Computed values

Formula & System & Functional & Remark & Segregation energy relative to an interstitial site in bulk CoSi (negative = favourable) [eV] \\
\hline
interstitial O at the coincidence interface of B20 CoSi(001) with TiN(001) & most stable interstitial site, one solute atom per 0.77 nm², matched at 4:9 surface cells, rotated by 0°, TiN strained by -2.4% and -2.4% & r2SCAN meta-GGA & not checked against measurements; an idealized interface, with no sites tried inside the TiN; may not be fully relaxed; the host has moments that may be an artifact; the interface was relaxed in a higher electronic state & -3.49 \\